Computed values

hydrogen adatom on aluminum (110) by r2SCAN+rVV10 → shortest distance to an Al atom at the most stable adsorption site 1.60 angstrom, height above the topmost atom of the clean surface at the most stable adsorption site 1.83 angstrom, QTAIM (Bader) charge at the minimum-energy site -0.73 e, absolute value of the Hirshfeld-projected spin moment on the adatom, most stable site 0.00 μ_B